Calculated properties

HSE06 predicts that Br replacing Se in Pd3Se2 (space group R3) (1 out of 14) has a substitution energy of 1.01 eV.
r2SCAN+D3(BJ)-ATM predicts that S replacing O in La5Si3O (space group Fmmm) (1 out of 4) has a substitution energy of 2.81 eV.
PBEsol gives Bi replacing Mo (next to 6 Se) in a sheet of NbMo2Se4Te2 (1 out of 6) a substitution energy of 3.43 eV.
r2SCAN gives Te replacing Po in Rb2PoCl6 (space group I4/m) (1 out of 4) a substitution energy of 0.76 eV.
r2SCAN predicts that Pt substituting for Ag in φ-AgIn2 (space group I4/mcm) (1 in 8) has a substitution energy of -1.34 eV.
r2SCAN predicts that P replacing S in HfTiS2Se2 (space group C2/m) (1 out of 12) (remark: doubtful: it includes the strain energy of another functional's geometry) has a substitution energy of 2.55 eV.
MS-B86bl gives Zn substituting for Mn (next to 2 Ir and 10 Mn) in Mn5Ir (space group P-62m) (1 in 30) (remark: doubtful: it includes the strain energy of another functional's geometry) a substitution energy of 0.53 eV.
r2SCAN+D3(BJ) gives Ti substituting for Zr (next to 3 N) in Zr3CN (space group R3m) (1 in 21) a substitution energy of 0.03 eV.